Calculated properties

Compound  Symmetry  Case  Method  Remark  Result
hexagonal barium titanium oxide  P63/mmc  +2% strain along [1-100], no Poisson relaxation  r2SCAN meta-GGA  -  energy relative to the unstrained cell 4.409 meV/atom; uniaxial stress, positive in tension 5.217 GPa
SiO2  P6222  -2.4% biaxial strain in the (0001) plane  PET-OMAD-S (machine-learned potential)  -  energy relative to the unstrained cell 6.716 meV/atom; mean in-plane stress, positive in tension -3.220 GPa
orthorhombic HfSi5C4Ge2  Pmm2  +1.6% (100) biaxial strain  DFT (PBE)  doubtful  energy relative to the unstrained cell 6.300 meV/atom
orthorhombic MoW3S8  Imm2  ε_[100] = -3%, uniaxial  GFN1-xTB (tight binding)  -  energy relative to the unstrained cell 9.599 meV/atom; uniaxial stress, positive in tension -6.229 GPa
Sn3SiO8  R-3  +2.4% biaxial strain in the (0001) plane, other dimensions held  rigid-ion Morse (force field)  -  energy relative to the unstrained cell 21.76 meV/atom; mean in-plane stress, positive in tension 13.26 GPa
trigonal Mo2S2SeTe  P3m1  (0001) biaxial strain, ε∥ = -3%, ε⊥ = 0  DFT-LDA  -  energy relative to the unstrained cell 29.33 meV/atom; mean in-plane stress, positive in tension -8.594 GPa
tetragonal sodium disilicate (Na2Si2O5)  P4/mmm  +0.5% (100) biaxial strain  MACE-MPA-0+D3(BJ) (machine-learned potential)  -  energy relative to the unstrained cell 0.137 meV/atom; mean in-plane stress, positive in tension 0.419 GPa
monoclinic AlGa3O6  Cm  -3% (001) biaxial strain  PET-OMat-S (machine-learned potential)  -  energy relative to the unstrained cell 18.95 meV/atom; mean in-plane stress, positive in tension -9.381 GPa
Sc5InN6  Cmmm  -2% biaxial strain in the (001) plane  DFT (PBEsol)  -  energy relative to the unstrained cell 13.68 meV/atom; mean in-plane stress, positive in tension -9.877 GPa
tetragonal AlCo2Ti  P4/mmm  +1% (001) biaxial strain  SevenNet-l3i5 (machine-learned potential)  -  energy relative to the unstrained cell 1.172 meV/atom; mean in-plane stress, positive in tension 1.523 GPa
L12 Fe3Ge  -  ε_[110] = -1%, uniaxial  PET-OMat-S (machine-learned potential)  -  energy relative to the unstrained cell 0.720 meV/atom; uniaxial stress, positive in tension -1.982 GPa
wurtzite CdTe  P63mc  +1.6% biaxial strain in the (0001) plane  r²SCAN+rVV10  -  energy relative to the unstrained cell 3.563 meV/atom; mean in-plane stress, positive in tension 1.123 GPa
Al2AsSb  P3m1  -1% biaxial strain in the (0001) plane  DFT (PBEsol)  -  energy relative to the unstrained cell 2.255 meV/atom; mean in-plane stress, positive in tension -1.373 GPa
Ti3Ta2Nb3C4  P3m1  +2.4% biaxial strain in the (0001) plane  PET-OMAD-S (machine-learned potential)  -  energy relative to the unstrained cell 17.92 meV/atom; mean in-plane stress, positive in tension 8.667 GPa
trigonal GaIn3Te2Se2  P3m1  +1% (0001) biaxial strain  PBE+D3(BJ)  -  energy relative to the unstrained cell 1.062 meV/atom; mean in-plane stress, positive in tension 0.597 GPa
Sn4GeS3Te2  Cm  +4.5% uniaxial strain along [010]  PET-MAD-S 1.6 (machine-learned potential)  -  energy relative to the unstrained cell 7.500 meV/atom; uniaxial stress, positive in tension 1.937 GPa